The etch step (*Ge)2(*SiH)GeH + H(g) → (*Ge)(*SiH)GeH2 + *Ge• (H• breaking the Ge-Ge back bond) on Si0.5Ge0.5(100)-(2×1), with one H on each dimer atom (1.22 nm² cell) was studied in r²SCAN+rVV10 (remark: one random arrangement of the alloy), where its length of the new Ge-H bond in the product equals 1.55 Å.